{"formula": "bond-breaking step SiCl2* → SiCl* + Cl* on silicon-precovered ruthenium (0001), 15.7 Si nm⁻²", "case": "1.02 nm² cell", "xc": "harmonic transition-state theory on r2SCAN+rVV10//rev-vdW-DF2", "remark": "the same calculation in rev-vdW-DF2 missed its lab check on clean surfaces' barriers; the layer is metastable", "log10 of the forward rate coefficient in s⁻¹ at 200 °C": 10.5, "log10 of the forward rate coefficient in s⁻¹ at 300 °C": 10.8, "log10 of the forward rate coefficient in s⁻¹ at 400 °C": 11.0, "log10(k_rev/s⁻¹) at 300 °C, per site at unit coverages": 6.8, "log10 γ at 300 °C, γ = reaction probability per gas-surface collision": 0.0}
{"formula": "Al(CH3)3F_ads + MoOF3_ads → Al(CH3)2F_ads + MoO(CH3)F3_ads over Mo(110)", "xc": "harmonic transition-state theory on rev-vdW-DF2", "remark": "this method missed its lab check on barriers; a lower minimum lies just before the saddle; only an estimate, as no saddle converged; further bonds break past the saddle", "log10 k_fwd (s⁻¹ per site, unit coverages) at 200 °C": 10.0, "log10 k_fwd (s⁻¹ per site, unit coverages) at 300 °C": 10.4, "log10 k_fwd (s⁻¹ per site, unit coverages) at 400 °C": 10.7}